rev-vdW-DF2//r2SCAN+rVV10 predicts that the ligand transfer F* + AlCl3 → Cl* + AlFCl2, which hands Cl to a top Al atom (originally bonded to 3 O and 3 F) on fluorinated α-Al2O3(0001), with 15.3 F per nm² (1.37 nm² cell) (remark: not checked against measurements; a surface atom is also pulled from its site; the product has a lower form) has a reaction energy (from the separated reactants to the separated products) of 2.26 eV and a desorption energy of the gaseous product of 1.49 eV. rev-vdW-DF2//r2SCAN+rVV10 predicts that the reaction SiH2Cl* → SiH* + HCl(g) (elimination from an adsorbed fragment; the group's Cl leaves with one of its own H atoms) at two bonded surface atoms (Ge-SiH2Cl and Ge-H) on otherwise H-terminated Ge(110) (surface cell area 1.36 nm²) (remark: not checked against measurements) has a reaction energy (to the separated products) of 2.43 eV, a reaction energy (to the adsorbed products, before desorption) of 2.15 eV and a desorption energy of the gaseous product of 0.28 eV. RPBE//r2SCAN+rVV10 gives the reaction AlMe2(OiPr) → AlMe(OiPr)* + Me* (dissociative adsorption) on clean Ru(0001) (surface cell area 1.01 nm²) (remark: not checked against measurements) a reaction energy (from the separated reactants to the product) of -0.48 eV and a reaction energy (from the separated reactants to the product, at the best site found) of -0.86 eV. r2SCAN+rVV10//rev-vdW-DF2 gives Al(CH3)ClF dissociation into AlClF and CH3 on the Al-terminated (110) surface of γ-TiAl (remark: this method puts whole depositions too far uphill; the slab's lower magnetic state isn't used) a reaction energy (each species adsorbed separately) of 0.47 eV. r2SCAN+rVV10 predicts that the etch step *AuCl + *Cl → AuCl2(g) (the Au is an adatom, and takes Cl from the terrace) on Au(111) with 0.9 Cl per nm² on its terrace (1.16 nm² cell) (remark: not checked against measurements) has a reaction energy (to the adsorbed products, before desorption) of -0.42 eV. rev-vdW-DF2 predicts that the reaction chd* → cyclo[CH2CHCHCHCHCH]* + H* on Si-terminated Mo5Si3(110) (chd: 1,3-cyclohexadiene) (remark: not checked against measurements) has a reaction energy (each species adsorbed separately) of 0.16 eV. r2SCAN+rVV10//rev-vdW-DF2 predicts that CH3CH2CH2* → CH3CHCH2* + H* on Mo(321) (remark: not checked against measurements) has a reaction energy (each species adsorbed separately) of -0.48 eV. r2SCAN+rVV10//rev-vdW-DF2 predicts that the reaction Sc(CH3NC(CH3)NCH2)* → Sc* + CH3NC(CH3)NCH2* on Sc/Si-terminated ScSi(010) (axes c < a < b) (remark: this method puts whole depositions too far uphill; the program warned about an electronic state) has a reaction energy (each species adsorbed separately) of 1.50 eV. rev-vdW-DF2//r2SCAN+rVV10 gives the reaction C2H4(g) → C2H4* (addition to dangling bonds; one C atom bonds to each site) at two top atoms that surface each other across a trough (bare Si and bare C) on otherwise H-covered 4H-SiC(11-20) (1.07 nm² cell) (remark: not checked against measurements) a reaction energy (from the separated reactants to the product) of -3.45 eV. r2SCAN+rVV10//rev-vdW-DF2 predicts that the reaction AlHBr2* → AlBr2* + H* on Al/Sc-terminated Al3Sc(111) (remark: this method puts whole depositions too far uphill) has a reaction energy (each species adsorbed separately) of -0.36 eV. RPBE//rev-vdW-DF2 predicts that the reaction Ta(CH3NCH2)* → Ta* + CH3NCH2* on Al-terminated Al3Ta(110) (remark: this method puts whole depositions too far uphill) has a reaction energy (each species adsorbed separately) of 1.18 eV. r2SCAN+rVV10//rev-vdW-DF2 predicts that the reaction Co(iPr-amd)* → Co(CH3CH(CH3)NC(CH3)NC(CH3)CH3)* + H* on Co/Si-terminated CoSi(100) (iPr-amd: N,N'-diisopropylacetamidinate) (remark: this method puts whole depositions too far uphill; the energy of spin polarization is rev-vdW-DF2's; the slab's lower magnetic state isn't used) has a reaction energy (each species adsorbed separately) of 0.14 eV. r2SCAN on r2SCAN+rVV10 geometries gives the reaction Ge-S + HF → Ge-F + H-S of one molecule with one Ge-S bond in GeS2 in the amorphous state (site selected for a low-lying product state, Ge–S distance 2.14 Å, first shell of 3 S for the attacked Ge and 2 Ge for the leaving S, Ge–S–Ge = 100°) (remark: the same calculation in r2SCAN+rVV10 missed its lab check on reaction energies; a learned potential made the glass; the molecule splits at another bond first; the attacked bond doesn't fully break) a reaction energy (from the free gas and the empty glass, negative if favourable) of -0.71 eV. rev-vdW-DF2//r2SCAN+rVV10 gives the reaction C2H2(g) → C2H2* (addition to dangling bonds; one C atom bonds to each site) at two neighbouring atoms of a step's edge (bare Si and bare Si) on otherwise H-terminated Si(001)-(2×1) with nonrebonded SB steps (surface cell area 4.73 nm²) (remark: not checked against measurements) a reaction energy (from the separated reactants to the product) of -3.32 eV. HSE06-D3(BJ)//r2SCAN+rVV10 gives the reaction O-H* + SiMe3(OMe) → O-SiMe3* + MeOH (SiMe3(OMe) = methoxytrimethylsilane) on model SiOCH: methylated a-SiO2, 2.8 Si-CH3 nm⁻², 1.4 OH nm⁻² (1.45 nm² surface unit cell) (remark: not checked against measurements; one patch of a glass that a learned potential made; the slab may have a lower form) a reaction energy (from the separated reactants to the adsorbed products) of -0.98 eV, a reaction energy (from the separated reactants to the separated products) of -0.56 eV and a desorption energy of the gaseous product of 0.42 eV. r2SCAN+rVV10//rev-vdW-DF2 predicts that CH2C(N)CH2O* → CH2C(CH2)N* + O* on Cu(111) (remark: not checked against measurements) has a reaction energy (each species adsorbed separately) of 0.36 eV. optB88-vdW//r2SCAN+rVV10 gives the reaction Ru(tmm)(CO)3 → Ru(tmm)(CO)2* + CO (Ru(tmm)(CO)3 = tricarbonyl(trimethylenemethane)ruthenium) at a full inhibitor layer of (dimethylamino)trimethylsilane (bound by SiMe3(NMe2) + H* → SiC3H9* + C2H7N; 2.5 per nm²) on a-HfO2 with a surface OH coverage of 6.7 per nm² (1.19 nm² surface unit cell) (remark: not checked against measurements; one patch of a glass that a learned potential made) a reaction energy (from the separated reactants to the adsorbed products) of 1.56 eV. r2SCAN+rVV10//rev-vdW-DF2 predicts that Ir(acac)(CO)* dissociation on Ir(211) (forming Ir(CO)* + acac*) (acac: acetylacetonate) (remark: this method puts whole depositions too far uphill) has a reaction energy (each species adsorbed separately) of -0.47 eV. rev-vdW-DF2//r2SCAN+rVV10 gives the reaction H* + H* → H2(g) (recombinative desorption) at the two atoms of one dimer (Si-H and Si-H) on otherwise clean silicon (001)-2×1 surface with one arsenic atom just beneath the site (surface cell area 2.36 nm²) (remark: not checked against measurements) a reaction energy (to the separated products) of 1.82 eV, a reaction energy (to the adsorbed products, before desorption) of 1.75 eV and a desorption energy of the gaseous product of 0.07 eV. r2SCAN+rVV10//rev-vdW-DF2 predicts that the reaction N2* → 2 N* on Rh(111) precovered with 7.9 NH per nm² (1.01 nm² cell) (remark: not checked against measurements; the slab's lower magnetic state isn't used) has a reaction energy (each species adsorbed separately) of 1.57 eV. r2SCAN+rVV10//rev-vdW-DF2 gives RuCl(CO)* dissociation to RuCl* + CO* over the Ru/Si-terminated CsCl-type RuSi(110) slab (remark: this method puts whole depositions too far uphill) a reaction energy (each species adsorbed separately) of 0.33 eV. PBE0-D3(BJ) on r2SCAN+rVV10 geometries gives the reaction B-C + NH3 → B-NH2 + H-C of one molecule with one B-C bond in amorphous SiBCN with 8% H (modelled as Si28B24N54C8H10) (at one 1.72 Å bond picked for a low transition state, with the attacked B bonded to 1 N and 2 C, and the leaving C to 4 B at angles of 87°, 109° and 119° to the bond) (remark: the same calculation in r2SCAN+rVV10 missed its lab check on reaction energies; the glass is a bond-switching model; this glass's gap and easiest reactions may be those of defects) a reaction energy (from the free gas and the empty glass, negative if favourable) of -1.54 eV. RPBE//rev-vdW-DF2 gives the reaction Ta((CH3)3CN)(N(CH3)2)* → Ta((CH3)3CN)* + N(CH3)2* on N-terminated ε-TaN(10-11) (remark: this method puts whole depositions too far uphill) a reaction energy (each species adsorbed separately) of 0.38 eV. rev-vdW-DF2 gives the reaction Ti(N(CH3)2)Cl2* → TiCl2* + N(CH3)2* on Si-terminated C54-TiSi2(111) (remark: this method puts whole depositions too far uphill) a reaction energy (each species adsorbed separately) of 0.09 eV.